Simulation summary

[r2SCAN+rVV10] glassy SiO₂ of low density, reaction Si-O + HF → Si-F + H-O of one molecule with one Si-O bond, at one 1.63 Å bond picked for a low product, with the attacked Si bonded to 4 O, and the leaving O to 2 Si at an angle of 160° to the bond, in the product (remark: the glass is a bond-switching model): r(Si_attacked–O_leaving) = 3.28 Å, separation between the Si under attack and the incoming molecule's F = 1.57 Å, distance between the F of the molecule and the transferred H = 2.69 Å, O···H distance (leaving atom to transferred atom) = 0.97 Å
[r2SCAN+rVV10] OSG network (SiCOH) of composition Si₃₀C₁₀O₅₅H₃₀ with a third as many CH3 groups as silicon atoms, reaction Si-O + NH3 → Si-NH2 + H-O of one molecule with one Si-O bond, at one typical 1.6 Å bond of the attacked SiO4 unit, leaving O shared by 2 Si with a bond angle of 153°, molecule adjacent prior to reaction (remark: the glass is a bond-switching model): r(Si_attacked–O_leaving) = 1.73 Å, separation between the Si under attack and the incoming molecule's N = 1.92 Å, distance between the N of the molecule and the transferred H = 1.02 Å, O···H distance (leaving atom to transferred atom) = 2.40 Å
[r2SCAN+rVV10] borophosphosilicate glass with three B and two P to 14 Si (modelled as Si28B6P4O75), reaction Si-O + H2O → Si-OH + H-O of one molecule with one Si-O bond, at one 1.62 Å bond picked as typical, with the attacked Si bonded to 4 O, and the leaving O to 2 Si at an angle of 143° to the bond, with the molecule beside it, before it reacts (remark: the glass is a bond-switching model): r(Si_attacked–O_leaving) = 1.62 Å, separation between the Si under attack and the incoming molecule's O = 2.79 Å, distance between the O of the molecule and the transferred H = 0.97 Å, O···H distance (leaving atom to transferred atom) = 2.88 Å